Task: estimate the DFT-r2SCAN result for As12 Rh3 Ru1 (R-3, No. 148) (remark: metallic, and in good metals electrons carry most of the heat).
Answer: mean sound velocity (Debye average) 3.62 km/s, maximum sound velocity over all directions 5.76 km/s, minimum acoustic velocity v_min over all propagation directions 3.21 km/s, polycrystalline acoustic impedance 40.3 MRayl and κ_min (Cahill, 300 K) 0.85 W/(m·K)

Task: estimate the DFT-r2SCAN result for Al1 C1 O1 Sc1 (P3m1, No. 156).
Answer: mean sound velocity (Debye average) 6.60 km/s, maximum sound velocity over all directions 10.74 km/s, minimum acoustic velocity v_min over all propagation directions 5.25 km/s, polycrystalline acoustic impedance 35.7 MRayl and κ_min (Cahill, 300 K) 1.56 W/(m·K)

Q: What does DFT-r2SCAN give for CsNaZrF6 (F-43m)?
A: The mean sound velocity (Debye average) is 2.24 km/s, the maximum sound velocity over all directions is 3.72 km/s, the minimum acoustic velocity v_min over all propagation directions is 2.00 km/s, the polycrystalline acoustic impedance is 13.2 MRayl and the κ_min (Cahill, 300 K) is 0.58 W/(m·K).

Task: estimate the DFT-r2SCAN result for Fe1 P1 S1 (P2_1/c, No. 14).
Answer: mean sound velocity (Debye average) 5.96 km/s, maximum sound velocity over all directions 9.33 km/s, minimum acoustic velocity v_min over all propagation directions 4.69 km/s, polycrystalline acoustic impedance 43.3 MRayl and κ_min (Cahill, 300 K) 1.43 W/(m·K)